First-principles data

PBE gives Zr2Al (I4/mcm) (+1% biaxial strain in the (001) plane) a density of states within about 0.2 eV of the Fermi level of 1.157 states/eV per atom.
PBEsol gives Co3Pd (Imm2) (biaxially strained by -1.2% in the (010) plane) a density of states within about 0.2 eV of the Fermi level of 0.896 states/eV per atom, a mean Fermi velocity of 3.333 10⁵ m/s, a spin polarisation near the Fermi level of -69.35 %, a largest spin moment on one atom of 1.730 μB, an energy relative to the unstrained cell of 5.259 meV/atom and a mean in-plane stress, positive in tension of -6.054 GPa.
LDA predicts that Se6VZr2 (P-3m1) has a density of states within about 0.2 eV of the Fermi level of 0.353 states/eV per atom, a spin polarisation near the Fermi level of 53.90 % and a largest spin moment on one atom of 1.218 μB.
PBE predicts that BaTaS3 (P63/mmc) has a density of states within about 0.2 eV of the Fermi level of 0.311 states/eV per atom.
PBEsol predicts that Se3W (Pm-3m) has a density of states within about 0.2 eV of the Fermi level of 0.683 states/eV per atom, a mean Fermi velocity of 5.987 10⁵ m/s, a shear modulus (Hill average) of 31.72 GPa, a Young's modulus (Hill average) of 84.57 GPa, an elastic constant C11 of 190.2 GPa and an elastic constant C12 of 31.64 GPa.
LDA gives GeNi3PtSi3 (Pm) (uniaxially strained by +3% along [100], zero transverse strain) a density of states within about 0.2 eV of the Fermi level of 0.289 states/eV per atom and a uniaxial stress, positive in tension of 8.462 GPa.
PBE+D3(BJ) gives SnPtSSe3 (P3m1) (remark: doubtful: it relaxed to a cell whose proportions differ from the given one's by over 8%) a density of states within about 0.2 eV of the Fermi level of 0.137 states/eV per atom.
PBEsol gives C2Mo3N2Nb (P3m1) a density of states within about 0.2 eV of the Fermi level of 0.333 states/eV per atom.
r²SCAN gives Fe3Mn (P-6m2) a density of states within about 0.2 eV of the Fermi level of 1.160 states/eV per atom and a mean Fermi velocity of 3.231 10⁵ m/s.
PBEsol gives a free-standing 2D crystal of Cl4CuFe (-0.5% equibiaxial in-plane strain) a density of states within about 0.2 eV of the Fermi level of 0.525 states/eV per atom, a spin polarisation near the Fermi level of -94.21 %, a largest spin moment on one atom of 3.610 μB, an energy relative to the unstrained cell of 0.536 meV/atom and a mean in-plane stress, positive in tension of -0.245 N/m.
LDA predicts that Si6TaTiV (P2) has a density of states within about 0.2 eV of the Fermi level of 0.293 states/eV per atom.
PBE+D3(BJ) predicts that CdI2-type PtSe2 (biaxially strained by +1.5% in the (0001) plane) has a density of states within about 0.2 eV of the Fermi level of 0.246 states/eV per atom and a mean Fermi velocity of 4.868 10⁵ m/s.